Computed values

| Compound | Space group | Functional | Result |
|---|---|---|---|
| AlMoCo<sub>2</sub> | P4/mmm | r²SCAN | bare conduction-electron plasma energy E<sub>p</sub> 4.61 eV; lowest of the three principal unscreened plasma energies 3.77 eV; lowest plasmon excitation energy 21.23 eV; solar energy absorption of an opaque layer 42 %; visible light transmittance of a 10 nm film 19 %; spectral extent of optical hyperbolicity 0.00 eV |
| ScHfRhPd | F-43m | r²SCAN | g(E<sub>F</sub>) 0.71 per eV per atom |
| PdBaTe | P-6m2 | HSE06 | calculated VBM–CBM gap 0.61 eV |
| MnZr<sub>6</sub>Sb<sub>2</sub> | P-62m | r²SCAN | mean Bader basin volume V<sub>Bader</sub> of Zr 18.4 Å3; mean Bader basin volume V<sub>Bader</sub> of Mn 23.7 Å3; mean Bader basin volume V<sub>Bader</sub> of Sb 31.4 Å3 |